First-principles data

formula; symmetry; system; functional; result
InGa3As2SbP; Pm, no. 6; -; PET-MAD-S 1.6 (machine-learned potential); formation energy from the elements -0.33 eV/atom
Mg2ScPd2 intermetallic; C2/m, no. 12; uniaxial [001] strain of +0.8%; MS-B86bl; calculated band gap 0.00 eV
LaTiRh2Zn; I-4m2; -; HSE; volume 18.9 Å³/atom
Ba2TlTaO6 (barium thallium tantalum oxide); Fm-3m, no. 225; uniaxial [001] strain of -1.6%; HSE; "ρ_calc 8.497 g/cm³; average distance from each atom to its closest neighbor 2.192 Å; distance from oxygen to the closest atom in its first coordination shell 1.966 Å; largest O–ligand distance in the first coordination shell 2.244 Å; mean transverse strain ε_trans 0.523 %"